DFT results

Task: estimate the DFT-r2SCAN result for neutral antisite gold on the silver sublattice (Au_{Ag}) (site 1 of 2) in Au12Ag3Ga (space group P4/mmm) (32-atom simulation cell, with respect to the elemental phases).
Answer: E_form 0.2 eV

Task: estimate the DFT-r2SCAN result for a (110)-oriented surface of Cs3Te2Se2 (space group P-1) (8.8-Å-thick slab).
Answer: calculated electronic band gap 1.1 eV

Task: estimate the DFT-r2SCAN result for a (100)-oriented surface of CrIr (space group Cmmm) (8.6-Å-thick slab) (remark: doubtful).
Answer: specific surface energy 2.3 J m-2

Task: estimate the DFT-HSE06 result for Au2Cu3In (space group P-62m).
Answer: density of states within about 0.2 eV of the Fermi energy 0.279 states/eV per atom

Q: What does DFT-HSE06 give for a (110) film of ScAg8Zn2 (about 8 Å thick (on the ordered crystal's own axes))?
A: The density of states within about 0.2 eV of the Fermi energy is 0.360 states/eV per atom.

Q: What does DFT-r2SCAN give for Pb substituting for Bi in MoBiF6 (space group R-3) (1 in 4)?
A: The substitution energy E_sub is -0.5 eV.

Q: What does rVV10 give for Ni2PTe2 (space group P63/mmc)?
A: The minimum optical phonon frequency ω_min at the Γ point (imaginary modes negative) is 11.41 1/cm.

Task: estimate the DFT-HSE06 result for a fluorine atom occupying a carbon lattice site (F_{C}) (next to 2 Ta and 4 Ti) in TaTi4C5 (space group I4/m) (substitution level 1/15).
Answer: substitution energy E_sub -2.2 eV